We ran rev-vdW-DF2 on CH3 adsorbed on Mo(321) precovered with 2.4 (Cp) per nm² (1.67 nm² cell) (remark: the layer has a lower arrangement that the search missed) and found that its net Bader charge on the adsorbate is -0.49 e, its work function change on adsorption is 0.00 eV and its highest harmonic wavenumber of the adsorbate is 2973 cm-1.
When atomic H adsorbed on Ru(0001) precovered with 1.9 cod per nm² (1.59 nm² cell, cod: 1,5-cyclooctadiene) is calculated with rev-vdW-DF2, the net Bader charge on the adsorbate is -0.28 e, the work function change on adsorption is -0.02 eV and the highest harmonic wavenumber of the adsorbate is 1126 cm-1.